Task: estimate the RPBE//rev-vdW-DF2 result for the reaction MoCl5* → MoCl4* + Cl* on Mo/N-terminated β-Mo2N(001) (remark: it probably has a faster way to split).
Answer: activation barrier from the adsorbed reactant 0.37 eV and energy of the transition state relative to the gas-phase reactant -4.36 eV

Q: What does HSE06 on r2SCAN geometries give for an In atom (bonded to 5 O; to 6 O without the defect; 2.82 Å from the defect) at an O vacancy (charge +2; the missing O was bonded to 1 In and 2 Ga; nearest metals Ga at 1.7 Å, Ga at 2.1 Å, In at 2.8 Å, Zn at 3.0 Å and Ga at 3.4 Å) in amorphous InGaZnO_x (In/Ga/Zn molar ratio 1/4/1) (remark: such values missed their lab check, which had only other elements; a learned potential made the glass)?
A: The quadrupole coupling C_Q of ¹¹⁵In is -277 MHz.